Computed values

formula, space group, system, method, electron band mass [m_0]
pyrite-type GeN2, Pa-3, -1% biaxial strain in the (001) plane, DFT-r2SCAN, 0.52